compound  space group  case  functional  remark  result
MoCoNi intermetallic  I4mm, #107  on the lattice of FeCoNi  GGA-PBEsol  -  density of states within about 0.2 eV of the Fermi energy 1.047 states/eV per atom; average band velocity magnitude at E_F 3.100 10⁵ m/s; spin polarization near the Fermi level -16.40 %; largest local spin magnetic moment μ_spin 0.301 μB
ordered CoS₀.₅Se₀.₅  P4mm, #99  on the lattice of Fe2SSe  PBE+D3(BJ)  -  density of states within about 0.2 eV of the Fermi energy 1.019 states/eV per atom; average band velocity magnitude at E_F 2.488 10⁵ m/s; spin polarization near the Fermi level 33.96 %; largest local spin magnetic moment μ_spin 0.271 μB
B2 RhAl  Pm-3m  at 10 GPa  rSCAN  -  density of states within about 0.2 eV of the Fermi energy 0.231 states/eV per atom; average band velocity magnitude at E_F 6.394 10⁵ m/s
AuPdSn₂ intermetallic  P-3m1, #164  on the lattice of AuInSn2  GGA-PBE  -  density of states within about 0.2 eV of the Fermi energy 0.443 states/eV per atom; average band velocity magnitude at E_F 8.229 10⁵ m/s
AlCu  P4/mmm  -  GGA-PBEsol  -  density of states within about 0.2 eV of the Fermi energy 0.309 states/eV per atom; average band velocity magnitude at E_F 9.540 10⁵ m/s
Nb₂CrSi₆ (niobium chromium silicide)  C222, #21  -  GGA-PBE  -  density of states within about 0.2 eV of the Fermi energy 0.423 states/eV per atom
HfZrNi₂Si₄ (hafnium zirconium nickel silicide)  Pm, #6  -0.75% biaxial strain in the (001) plane  GGA-PBEsol  -  density of states within about 0.2 eV of the Fermi energy 0.268 states/eV per atom; energy difference ΔE with respect to the unstrained lattice 1.343 meV per atom; avg. in-plane stress (+ = tension) -1.978 GPa
B₃N₄Sb  Pmm2, #25  -  r2SCAN+D3(BJ)  -  density of states within about 0.2 eV of the Fermi energy 0.204 states/eV per atom
LaAu₃GaAl intermetallic  P2/m, #10  -  RPBE  -  density of states within about 0.2 eV of the Fermi energy 0.452 states/eV per atom
Cd₃In intermetallic  R-3m, #166  -  LDA  -  density of states within about 0.2 eV of the Fermi energy 0.373 states/eV per atom; average band velocity magnitude at E_F 10.01 10⁵ m/s
HfCd₃ intermetallic  I4/mmm, #139  -  r²SCAN  -  density of states within about 0.2 eV of the Fermi energy 0.388 states/eV per atom
AuGaSSe  P3m1, #156  -  r²SCAN  -  density of states within about 0.2 eV of the Fermi energy 0.175 states/eV per atom; average band velocity magnitude at E_F 3.094 10⁵ m/s
double perovskite CuO₆Sr₂W  -  -1.5% uniaxial strain along [100]  GGA-PBE  doubtful  density of states within about 0.2 eV of the Fermi energy 0.099 states/eV per atom; spin polarization near the Fermi level 18.34 %
SnReS4  P2/m  -  LDA  -  density of states within about 0.2 eV of the Fermi energy 0.637 states/eV per atom
AlAsCuI  -  two-dimensional structure, +1.2% biaxial strain in its plane  PBE+D3(BJ)  -  density of states within about 0.2 eV of the Fermi energy 0.682 states/eV per atom; energy difference ΔE with respect to the unstrained lattice 2.497 meV per atom; mean normal membrane stress (tension positive) 0.865 N/m
WZrTiS6  -  sheet  PW91  -  density of states within about 0.2 eV of the Fermi energy 0.616 states/eV per atom
BaAlGa intermetallic  P-6m2, #187  -  PBEsol+D3(BJ)  -  density of states within about 0.2 eV of the Fermi energy 0.735 states/eV per atom; average band velocity magnitude at E_F 2.918 10⁵ m/s; polycrystalline shear modulus in the Voigt-Reuss-Hill approximation 26.85 GPa; Young's modulus (Voigt–Reuss–Hill average) 66.65 GPa; C11 88.35 GPa; C12 37.42 GPa
LaPd₂In intermetallic  P6₃/mmc, #194  -  MS2  doubtful: the average over energy may be far from the value at the Fermi level itself, and can even change the other way  density of states within about 0.2 eV of the Fermi energy 0.522 states/eV per atom
Fe₂Pt₃Ni₃ intermetallic  P-4m2, #115  -  SCAN  -  density of states within about 0.2 eV of the Fermi energy 0.557 states/eV per atom; spin polarization near the Fermi level -49.54 %; largest local spin magnetic moment μ_spin 3.436 μB
ordered Zr₀.₅Hf₀.₅Si  Pmmn, #59  on the lattice of ZrTiSi2  GGA-PBEsol  -  density of states within about 0.2 eV of the Fermi energy 0.389 states/eV per atom
rock-salt TiN  Fm-3m  +3% uniaxial strain along [001]  r²SCAN  -  density of states within about 0.2 eV of the Fermi energy 0.400 states/eV per atom; average band velocity magnitude at E_F 7.455 10⁵ m/s
HfTi₂VSi₄ (hafnium titanium vanadium silicide)  Pmm2, #25  -  GGA-PBEsol  -  density of states within about 0.2 eV of the Fermi energy 0.555 states/eV per atom
CCr₂NTi₄  P-3m1, #164  -  GGA-PBEsol  -  density of states within about 0.2 eV of the Fermi energy 0.688 states/eV per atom; spin polarization near the Fermi level -7.68 %; largest local spin magnetic moment μ_spin 2.028 μB
C₂Hf₂NTi  P3m1, #156  -  GGA-PBEsol  -  density of states within about 0.2 eV of the Fermi energy 0.210 states/eV per atom; directionally averaged bare plasma frequency 4.988 eV; in-plane Drude plasma frequency 5.330 eV; bare c-axis plasma frequency ω_p,c 4.222 eV; product of resistivity and electron mean free path, averaged over directions 14.32 10⁻¹⁶ Ω m²; bulk resistivity × MFP, basal plane 12.51 10⁻¹⁶ Ω m²
PdCuIn intermetallic  P3m1, #156  -  GGA-PBE  -  density of states within about 0.2 eV of the Fermi energy 0.377 states/eV per atom
rock-salt InN  Fm-3m, #225  -  LDA  doubtful  density of states within about 0.2 eV of the Fermi energy 0.030 states/eV per atom
AgVTe₂ (silver vanadium telluride)  R-3m, #166  -  GGA-PBEsol  not the ground state  density of states within about 0.2 eV of the Fermi energy 0.891 states/eV per atom; average band velocity magnitude at E_F 1.683 10⁵ m/s; spin polarization near the Fermi level 90.41 %; largest local spin magnetic moment μ_spin 2.022 μB; directionally averaged bare plasma frequency 2.386 eV; in-plane Drude plasma frequency 2.602 eV
Ge  -  sheet  GGA-PBEsol  -  density of states within about 0.2 eV of the Fermi energy 0.116 states/eV per atom; average in-plane Young's modulus of the sheet 54.62 N/m
Ir₂Co₃ intermetallic  Immm, #71  -  r²SCAN  -  density of states within about 0.2 eV of the Fermi energy 1.088 states/eV per atom; spin polarization near the Fermi level -34.84 %; largest local spin magnetic moment μ_spin 1.991 μB
BInSb₂  P-4m2, #115  +1% biaxial strain in the (001) plane  r²SCAN  doubtful  density of states within about 0.2 eV of the Fermi energy 0.069 states/eV per atom
YSi₃ (yttrium silicide)  Pm-3m, #221  at 10 GPa  r2SCAN+SOC  doubtful  density of states within about 0.2 eV of the Fermi energy 0.419 states/eV per atom
TiNbO₄ (titanium niobium oxide)  I-4m2, #119  +2.4% biaxial strain in the (001) plane  GGA-PBEsol  -  density of states within about 0.2 eV of the Fermi energy 0.628 states/eV per atom; energy difference ΔE with respect to the unstrained lattice 12.38 meV per atom; avg. in-plane stress (+ = tension) 7.295 GPa